DFT results

crystal  symmetry  case  method  remark  result
strontium tin sulfide SrSnS2  Pmn2_1  (1 1 0) surface plane, 11.7 Å thick  r2SCAN  -  ionization potential 3.4 eV
Sr3GeO  Imma  -  MACE-MPA-0 (machine-learned potential)  -  E_f -1.5 eV/atom
CaPd2Sn intermetallic  P6_3/mmc  zinc substitutional on tin, substitution level 1/8  r2SCAN  -  cell length a 4.540 angstrom; c-axis lattice parameter 9.241 angstrom; avg. dopant–NN distance (6 neighbors) 2.656 angstrom; volumetric strain based on volume per atom -1.159 %
lithium scandium ruthenium oxide LiSc2RuO6  P2_1/c  zirconium substitutional on scandium, substitution level 1/8  HSEsol  not the ground state; doubtful  calculated width of the largest electronic gap close to E_F 1.103 eV
ordered RbAgCd0.5Hg0.5Se2  C222  -  PBEsol  -  incompressibility 28 GPa
stannite-type Cu2CdGeTe4  -  lead substitutional on cadmium, substitution level 1/5  vdW-DF2  -  calculated width of the largest electronic gap close to E_F 0.286 eV; calculated energy separation between the highest filled and lowest empty states 0.286 eV
Ca3Ir2Ge4  C2/m  Co substituting for Ir, 1 in 8  PBEsol  -  DOS within ~0.4 eV of E_F 0.438 states/eV per atom
sodium lead manganese bromide Na2PbMnBr6  R3  neutral sodium vacancy (site 1 of 2), 30-atom supercell  r2SCAN  -  net spin magnetic moment per cell 14 μ_B; maximum site-projected spin moment 4.573 μ_B
RhSn2 intermetallic  I4/mcm  cadmium substitutional on tin, substitution level 1/16  PBEsol+DMFT  -  largest long-lived d-shell local moment in the paramagnetic state 0.055 μ_B; maximum instantaneous local moment of a d shell 1.156 μ_B
Zr3SiN(1 0 0) surface  Cmcm  6.9 Å thick  r2SCAN+SOC  -  specific surface energy 2.3 J/m2
Hf2NiGe2  C2/m  (010) surface, 7.8 Å film  GAM  -  E_vac − E_F 4.1 eV
CaRuSn  P4/nmm  (100) surface, 11.3 Å film  BLYP  -  calculated bandgap energy 0.0 eV
magnesium zinc oxide MgZn2O3  Amm2  manganese substitutional on zinc (site 3 of 4), substitution level 1/8  r2SCAN+rVV10  -  cell length a 4.319 angstrom; b 3.467 angstrom; c-axis lattice parameter 17.98 angstrom; avg. dopant–NN distance (5 neighbors) 2.098 angstrom; volumetric strain based on volume per atom 1.036 %
Ca2GeO4  Fddd  Sb substituting for Ge, 1 in 6  r2SCAN  -  cell length a 6.373 angstrom; b 10.23 angstrom; c-axis lattice parameter 12.23 angstrom; avg. dopant–NN distance (4 neighbors) 1.975 angstrom; volumetric strain based on volume per atom 2.160 %
calcium ruthenium silicide Ca2RuSi2  C2/m  gallium substitutional on silicon (3-fold site), substitution level 1/12  PBEsol  -  substitution energy E_sub 0.7 eV
ordered Cd0.5Hg0.25Zn0.25S  P1  neutral zinc vacancy, 32-atom supercell  N12  -  calculated width of the largest electronic gap close to E_F 1.163 eV; calculated energy separation between the highest filled and lowest empty states 0.000 eV
zirconium palladium silicide ZrPd2Si2  Cmc2_1  (0 1 0) surface plane, 16.8 Å thick  HSE12s  -  DOS within ~0.2 eV of E_F 0.373 states/eV per atom
LaRuNAs(1 0 0) surface  P4/nmm  4.0 Å thick  PBEsol  -  DOS within ~0.2 eV of E_F 0.641 states/eV per atom
hafnium titanium niobium nitride HfTi2NbN4  Cmmm  selenium substitutional on nitrogen (next to 2 Hf, 2 Nb and 2 Ti), substitution level 1/16  PBEsol  -  DOS within ~0.4 eV of E_F 0.383 states/eV per atom
RuNi2Cu2  R-3m  (11-20) surface, 8.9 Å film  WC  -  E_vac − E_F 4.4 eV
awaruite (Ni3Fe)  -  vanadium substitutional on nickel, substitution level 1/24  PBEsol  doubtful  DOS within ~0.4 eV of E_F 0.903 states/eV per atom; spin polarization ratio near the Fermi energy -53.81 %; net spin magnetic moment per cell 34.62 μ_B; maximum site-projected spin moment 2.853 μ_B
strontium palladium antimonide SrPd6Sb4  P-6m2  europium substitutional on strontium, substitution level 1/6  PET-OMat-S (machine-learned potential)  -  substitution energy E_sub -0.1 eV
ZrCuGa intermetallic  Pnma  (1 0 0) surface plane, 6.5 Å thick  r2SCAN+SOC  doubtful: it includes the strain energy of another functional's geometry  specific surface energy 2.1 J/m2
chalcopyrite AgAlSe2  I-42d  Cr substituting for Ag, 1 in 10  r2SCAN  -  net spin magnetic moment per cell 5 μ_B; maximum site-projected spin moment 4.153 μ_B